DFT results

| Crystal | Space group | Theory | Largest persistent d-electron local moment in the paramagnet [μ_B] | Maximum short-time (τ = 0) d-shell moment [μ_B] |
|---|---|---|---|---|
| YNbN2 | #194 | PBEsol+DMFT | 0.000 | 1.579 |